{"compound": "monoclinic ZrO2", "space_group": "P21/c", "system": "substitutional selenium impurity at the oxygen site, charge -1, spin 1/2, on the O site with 3 Zr at a mean 2.09 Å, about C1 symmetry, nucleus: Zr with 7 O at 2.06 to 2.29 Å, 3.13 Å from the atom with the most spin", "method": "PBEsol on HSE06 geometries", "remark": "hardly checked against measurements for such a metal; the orbital term is left out, and may be large; the isotropic part lacks core polarization", "anisotropic component (A∥ − A_iso)/2 of the ⁹¹Zr hyperfine tensor [MHz]": -6.30}
{"compound": "ordered Hf0.5Zr0.5O2", "space_group": "Pc", "system": "substitutional titanium impurity at the hafnium site next to a substitutional aluminum impurity at the hafnium site, polar orthorhombic phase, Hf and Zr in alternate (001) planes, charge -2, spin 1/2, about C1 symmetry, nucleus: Zr with 7 O at 2.05 to 2.24 Å, 3.39 Å from the atom with the most spin", "method": "PBEsol on HSE06 geometries", "remark": "hardly checked against measurements for such a metal; the isotropic part lacks core polarization", "anisotropic component (A∥ − A_iso)/2 of the ⁹¹Zr hyperfine tensor [MHz]": 0.06}